Simulation summary

Crystal & Symmetry & Case & Functional & Remark & Isotropic ¹⁷⁷Hf hyperfine coupling a [MHz] & Axial ¹⁷⁷Hf hyperfine coupling b (A∥ = a + 2b) [MHz] \\
\hline
HfO2 & Pca21 & F on O's site next to La on Hf's site, charge +1, spin 1/2, on the O site with 3 Hf at a mean 2.10 Å, about C1 symmetry, nucleus: Hf with 7 O at 2.01 to 2.33 Å, 2.09 Å from the atom with the most spin & r²SCAN on HSE06 geometries & a lower, rearranged state exists; the electron may be partly the host's own; the isotropic part lacks core polarization & -20.4 & -0.93 \\